Compound  Space group  Method  Largest linear electro-optic coefficient [pm/V]  max. electro-optic FOM (n³r) [pm/V]  Largest electro-optic n³r normalised to the permittivity along the field [pm/V]
KAg2SbS4  I-42m  r²SCAN and r²SCAN+rVV10  6.22  90.3  9.22
chalcopyrite MgGeAs2  -  r2SCAN  4.87  154  12.7
InAlSb2  I-42d  r²SCAN and r²SCAN+rVV10  3.91  163  11.9
AgAlSiSe4  I-4  r²SCAN and r²SCAN+rVV10  3.22  51.4  6.02